DFT results

| Formula | Space group | experiment | Method | Remark | Formation energy per atom [eV per atom] |
|---|---|---|---|---|---|
| CoLaSb2 | P4/nmm, #129 | - | mBEEF | doubtful: it includes the strain energy of another functional's geometry | -0.77 |
| Ca4SnGeS6 | C2/m | - | DFT-HSE06 | - | -1.61 |
| Ac2OH4 | R-3m | - | DFT-r2SCAN | - | -1.32 |
| Rh2SrSiGe | P4/nmm, #129 | - | DFT-HSE06 | - | -0.90 |
| Co3Sr2O5 | Cmmm, #65 | - | DFT-r2SCAN | - | -1.85 |
| PtCo | P-3m1, #164 | PtCo (P4/mmm): formation enthalpy -26.8 kJ/mol, or -0.139 eV/atom (ordered) | PET-OMat-S (machine-learned potential) | - | -0.03 |
| Ag2IrI6 | R-3 | - | BEEF-vdW | - | -0.35 |
| Al5InN5Sb | P3m1, #156 | - | DFT-HSE06 | doubtful: it includes the strain energy of another functional's geometry | -1.18 |